Simulation summary

Crystal	Space group	Case	Method	Computed band gap [eV]	experiment
W7Ta	P4/mmm	(100) plane strained biaxially by +2%	N12	0.0	-
Pt5S8Se2	P-3m1	-	HSE06+D3	1.2	-
ReV2S6	Cm	+0.75% [010] uniaxial strain	HSE06+D3(BJ)	0.0	-
wurtzite-stannite ZnCu2GeS4	-	+1.6% [010] uniaxial strain	HSEsol	1.7	unstrained ZnCu2GeS4 (wurtz-stannite, Pmn21): band gap = 2.25 eV (direct)
Mg3Mn3Se2Te4	P3m1	-	HSE06	1.6	-
Ti5Se4	I4/m	at 7.5 GPa	HSE06	0.0	-
Sn2InAu8	C2/m	(001) plane strained biaxially by -1.5%	HISS	0.0	-
W3NbSSe7	P3m1	-	r²SCAN+rVV10	0.0	-
CuAu-type In0.5Ga0.5As	-	-	evGW@r²SCAN	0.8	In0.5Ga0.5As (alloy): band gap = 0.8 eV (polycrystal, 100 K, direct, n = 5e16 to 2.5e18 cm-3, photoconductivity)
EuCu2Ga2	P4/nmm	-	HSE06	0.0	-
C3H6WN2O6	P21/m	-	MS1	3.8	-
Ni2In3	P-3m1	-2.4% uniaxial strain along [0001]	HSE06	0.0	-